First-principles data

Formula, Space group, Case, Theory, Remark, Result
Ge3S2Se2Sn2Te, "Cm, #8", -, PBEsol, -, computed band gap 0.32 eV
Al4As3Sb, R3m, "(11-20) surface, 10.4 Å film", PBE, -, computed lowest direct band-gap energy E_dir 0.927 eV
NbS3SeW, "P3m1, #156", "bromine at the sulfur position (Br_S) (site 2 of 3), 1 in 12", PBE+D3(BJ), -, energy of substitution 0.74 eV
AsIIr, "P3m1, #156", "two-dimensional crystal, 3 layers", optB88-vdW, -, density of states within about 0.2 eV of the Fermi energy 0.685 states/eV per atom
Ge(111) slab, -, "9.8 Å film, hydrogen-capped", LDA, -, ionization energy 4.03 eV
beta-ZrSi, Cmcm, "(010) surface, 19.8 Å film", PBEsol, -, work function Φ 3.24 eV
Ba2O6PbTi, "P4mm, #99", "neutral interstitial titanium (Ti_i), 30-atom cell", r2SCAN+rVV10, -, computed maximum gap around the Fermi energy 1.621 eV; computed highest occupied to lowest unoccupied eigenvalue gap 1.621 eV
CN2Zr3(10-10) slab, "P-3m1, #164", 5.6 Å film, PBEsol, -, density of states within about 0.2 eV of the Fermi energy 0.510 states/eV per atom
CrMo3N4, "P-3m1, #164", "cobalt at the chromium position (Co_Cr), 1 in 4", r2SCAN, -, density of states within about 0.4 eV of the Fermi energy 0.333 states/eV per atom; spin polarisation of the electronic states near the Fermi level -7.79 %; net spin magnetisation per cell 10.66 μ_B; max. atomic spin moment m_s 2.345 μ_B
GeSb2Te4, "R3m, #160", "two-dimensional crystal, 1 layer", r2SCAN+rVV10, doubtful, CBM depth below vacuum 4.70 eV
CdS2Se2Zn3, "Fmm2, #42", -, PBE+D3(BJ), doubtful: it includes the strain energy of another functional's geometry, ΔE_mix vs. P-4m2 Cd2SSe and P-4m2 Zn2SSe 7.552 meV/atom
AgRu(11-20) slab, "P-6m2, #187", 8.1 Å film, PBEsol, -, ⟨d_NN⟩ 2.532 Å; film thickness (nucleus to nucleus) 7.187 Å; minimum nearest-neighbour distance 2.354 Å
Au3MgZn2, "P-3m1, #164", -, PBEsol, -, bulk elastic modulus 117 GPa
MoW3(0001) slab, "R-3m, #166", 4.6 Å film, PBE, -, ⟨d_NN⟩ 2.496 Å; film thickness (nucleus to nucleus) 3.236 Å; minimum nearest-neighbour distance 2.432 Å
Pd2S3Se, "Pc, #7", -, PBEsol, -, avg. distance from Se to its 3 NNs 2.364 Å
Co2IrAl3, P-3m1, -, PBEsol, -, ΔH_f -0.73 eV atom⁻¹
In4PSb3, Amm2, -, vdW-DF-cx, -, ΔH_f -0.06 eV atom⁻¹
willemite-II N4Si3, -, "germanium at the silicon position (Ge_Si), 1 in 12", PBE, doubtful: it includes the strain energy of another functional's geometry, energy of substitution 2.41 eV
CuGaSSe(010) slab, "Cc, #9", 3.9 Å film, PET-OMAD-S (machine-learned potential), -, E_surf 0.36 J m⁻²
GeO6Sc2Ti, "R3, #146", -, MACE-MPA-0 (machine-learned potential), -, cell volume per atom 12.2 Å^3/atom
Ge2O6Ti(001) slab, "C2, #5", 17.6 Å film, PBE, -, CBM depth below vacuum 4.22 eV
Cu2FN, "P-4m2, #115", "oxygen at the nitrogen position (O_N), 1 in 8", PBE, -, density of states within about 0.4 eV of the Fermi energy 0.388 states/eV per atom
Ga2InN5Sc2, "Cm, #8", -, PET-OMAD-S+D3(BJ) (machine-learned potential), -, ΔH_f -0.95 eV atom⁻¹
C2CoN2S2, "C2/m, #12", "two-dimensional crystal, 1 layer", r2SCAN+rVV10, -, ΔH_f 0.10 eV atom⁻¹